Simulation summary

bare W(110) versus methylated amorphous SiO2 (a model of SiOCH), with 2.8 Si-CH3 and 1.4 OH per nm², initial uptake of pentakis(dimethylamido)tantalum after the inhibitor acetylacetone (enol) (100 Pa; a layer with a one-molecule gap in each cell wherever it stays), precursor at 10 Pa
functional: transition-state theory on r²SCAN+rVV10 (no better than guessing on published processes)
remark: this method missed its lab check on sticking probabilities; first steps on ideal surfaces, not a film's selectivity; one patch of a glass that a learned potential made; the limits are for a further step that takes 1 s or no time; the slab may have a lower form; this approach missed its lab check on selectivity; uptake on W(110) is rough
lower bound on log10 of the ratio of uptake rates, W(110) to SiOCH, at 350 °C: -14.4
upper limit of log10 of the uptake rate on W(110) over that on SiOCH at 350 °C: -12.4